Formula & System & Theory & Remark & Result \\
\hline
lutetium-doped tetragonal ZrO$_2$ (space group P42/nmc) with Lu on 6.25% of its cation sites and compensating vacancies on 1.56% of its O sites & Zr$_{30}$Lu$_2$O$_{63}$ SQS supercell, one configuration, matched to the polar phase's (111) plane at +2% biaxial strain, own lowest-energy orientation & r2SCAN+rVV10 & the tetragonal cell is distorted, and is tetragonal only on average & cell volume normalised by the number of cation sites 34.36 Å^3; σ$_{in}$-plane, mean (+ tensile, − compressive) 3.9 GPa \\
the gas-phase dissociative electron attachment e⁻ + CClBr2 → CBr2⁻ + Cl & - & r2SCAN-D4//ωB97X-D3(BJ) & not checked against measurements & thermochemical reaction threshold ΔE(0 K) 1.02 eV \\
gaseous PH2(CF3) & name: (trifluoromethyl)phosphine & r2SCAN-D4//ωB97X-D3(BJ) & not checked against measurements; the ion is at best metastable & electron affinity E(optimized neutral) − E(optimized anion) -0.43 eV; vertical photodetachment energy of the anion 1.22 eV \\
trimethyl(pyrrolidino)silane adsorbed on Si(100)-(2×1), with one OH and one H on each dimer, and every OH on the same side of the row & coverage 0.85 per nm², intact & rev-vdW-DF2//r2SCAN+rVV10 & not checked against measurements & adsorption energy (negative if bound) -0.88 eV \\
WF$_6$ adsorbed on the clean β-Si$_3$N$_4$(0001) surface & coverage 0.67 per nm², reacted: split into WF4 (on N and Si) and 2 × F (on Si), 2 W-F bonds opened & r2SCAN+rVV10 & the surface is metastable, as it has a lower form & shortest W_ads–N_surf bond distance 1.72 Å; shortest F_ads–Si_surf bond distance 1.58 Å \\
Ti(0001) with 0.8 Cl per nm² on its terrace & etch step *TiCl + *Cl → TiCl2(g) (the Ti is an adatom, and takes Cl from the terrace), 1.19 nm² cell & r2SCAN+rVV10 & r2SCAN+rVV10's magnetism here may be an artefact; the open-shell product is less sure & zero-point contribution to ΔE$_{rxn}$ to the separated products -0.05 eV \\
gas-phase reaction ZnEt2(OMe2) → ZnEt2 + Me2O & - & CCSD(T)//PBE0-D3(BJ) & not checked against measurements; a ligand is only loosely held & bond-breaking enthalpy at 298 K 32.1 kJ mol⁻¹ \\
SiF$_4$* → SiF$_3$* + F* on Mo(110) & - & optB88-vdW//rev-vdW-DF2 & not checked against measurements & reaction energy with each species adsorbed separately -0.94 eV \\
gaseous WF2 & name: tungsten difluoride & binary-encounter-Bethe (BEB) theory on Hartree-Fock orbitals with an ωB97M-V threshold & not checked against measurements; Hartree-Fock's electronic state may differ from DFT's; a ground state's spin is unsure & total electron-impact ionization cross section at the peak 6.32 Å²; electron ionization (EI) cross-section peak energy 90 eV \\
Si-doped GaAs (F-43m, 6.25% of As sites substituted, 1.4×10²¹ cm⁻³) & periodically repeated neutral dopants, lattice constants fixed at the undoped r2SCAN values, no SOC & HSE06 on r2SCAN geometries & this method missed its lab check & calculated doping-induced band gap change between the host-like band edges -0.004 eV \\
MnP-type rhodium silicide & - & r2SCAN with spin–orbit coupling + Boltzmann transport & the same calculation in r2SCAN missed its lab check & λ$_a$ at 295 K, electron mean free path from (ρλ)_a/ρ$_{ph}$,a 4.41 nm; electron mean free path λ along b at 295 K, from the ρλ product and the phonon-limited resistivity 6.33 nm; electron mean free path λ along c at 295 K, from the ρλ product and the phonon-limited resistivity 4.57 nm; a-axis electron mean free path at 295 K (current-weighted average) 5.20 nm; electron mean free path along [010], weighted by contribution to the current, at 295 K 8.68 nm; electron mean free path along [001], weighted by contribution to the current, at 295 K 4.83 nm \\
gas-phase dissociative electron attachment e⁻ + SiEtCl → SiCl⁻ + C2H5 & - & PBE0-D3(BJ)//ωB97X-D3(BJ) & not checked against measurements & thermochemical reaction threshold ΔE(0 K) 1.54 eV \\